Simulation summary

At the DFT-PBE level, rhombohedral Cs₄HfI₁₂Sn [R3̄m, #166] shows a formation energy of -1.22 eV per atom.
According to DFT-PBE, rhombohedral Co₈NbTi₃ [R3m, #160] (remark: doubtful: it includes the strain energy of another functional's geometry) has a formation energy of -0.26 eV per atom.
At the RPBE level, tetragonal Ag₂CaHfSn₄ [P4/mmm, #123] (remark: doubtful: it includes the strain energy of another functional's geometry) shows a formation energy of -0.16 eV per atom.
According to DFT-PBEsol, trigonal Co₃MgO₄ [P3m1, #156] (remark: not the ground state) has a formation energy of -1.09 eV per atom.
According to DFT-PBE, hexagonal Co₂Ga₉Sr [P6/mmm, #191] has a formation energy of -0.32 eV per atom.
According to LAK, tetragonal AlCoIrTi [P4mm, #99] (remark: doubtful: it includes the strain energy of another functional's geometry) has a formation energy of -0.79 eV per atom.
According to DFT-PBEsol, orthorhombic BaMn₂O₅Sr [Pmmm, #47] has a formation energy of -2.26 eV per atom.
According to PET-OMat-S (machine-learned potential), B20 manganese silicide [P2₁3, #198] has a formation energy of -0.49 eV per atom. In experiments on MnSi (P213), the formation enthalpy is -60.7 kJ/mol (298 K).
According to rev-vdW-DF2, trigonal S₄SnV [P3̄m1, #164] (remark: doubtful: it includes the strain energy of another functional's geometry) has a formation energy of -0.68 eV per atom.
According to SCAN, MoSTe [R3m] (remark: doubtful: it includes the strain energy of another functional's geometry) has a formation energy of -0.57 eV per atom.
At the DFT-r2SCAN level, hexagonal As₂HgK₂Zn [P6̄m2, #187] shows a formation energy of -0.50 eV per atom.
At the DFT (LDA) level, Ge3SSe2 [P-3m1] shows a formation energy of -0.25 eV per atom.